First-principles data

Task: estimate the r²SCAN result for Sc6Ru7Ga16 in #225.
Answer: C11 172 GPa, C12 112 GPa and C44 98.0 GPa

Q: What does r²SCAN give for Ca2Cu3AlSi4 in #115?
A: The NN Cu–Si separation is 2.37 angstrom, the NN Al–Si separation is 2.49 angstrom and the NN Ca–Cu separation is 3.03 angstrom.

Q: What does r²SCAN+U give for FeSb3(PO4)4 in #6?
A: The mean Bader atomic volume of iron is 9.0 Å^3, the mean Bader atomic volume of antimony is 17.5 Å^3, the mean Bader atomic volume of phosphorus is 2.8 Å^3 and the mean Bader atomic volume of oxygen is 15.5 Å^3.

Task: estimate the r²SCAN result for Ti2Ni2Cu2InAl in P-4m2.
Answer: shear modulus G 64.4 GPa, elastic modulus (E) 170 GPa, Poisson coefficient 0.32, calculated density 7.34 g/cm³, bulk modulus of elasticity 157 GPa and universal anisotropy index A^U 1.5

Q: What does r²SCAN give for CaAlTeO6 in #163?
A: The bulk resistivity times mean free path along the axis where the product is largest is 74.1 ×10⁻¹⁶ Ω m² and the transport spin polarization is -100 %.

Q: What does r²SCAN give for MgZnGa5 in P4/mmm?
A: The unscreened plasma energy of the conduction electrons is 9.24 eV, the lowest principal unscreened plasma frequency is 9.11 eV, the lowest-energy plasmon is 13.49 eV, the plasmonic figure of merit −ε′/ε″ at 633 nm is 1.2, the solar absorptance of an opaque sample is 15 % and the daylight transmission at 10 nm thickness is 9 %.

Q: What does r²SCAN give for BaCd2Ge2 in #139?
A: The E_f is -0.42 eV per atom.

Q: What does r²SCAN give for Ba2Hg(BO3)2 in #12?
A: The mean Bader atomic volume of barium is 23.0 Å^3, the mean Bader atomic volume of mercury is 18.7 Å^3, the mean Bader atomic volume of boron is 1.7 Å^3 and the mean Bader atomic volume of oxygen is 14.8 Å^3.